| Crystal | Space group | Case | Functional | Remark | Result |
|---|---|---|---|---|---|
| Ti3Co2Cu2 | I4/mmm | - | AM05 | doubtful: it includes the strain energy of another functional's geometry | formation energy per atom -0.15 eV/atom |
| Ru2CoPt4Cu | P4/mmm | -1.5% biaxial strain in the (001) plane, other dimensions held | HSE | - | near-Fermi-level density of states (DOS, window half-width ≈ 0.2 eV) 0.533 states/eV per atom; spin polarization around the Fermi energy 1.73 %; maximum atom-resolved spin moment 2.389 μB |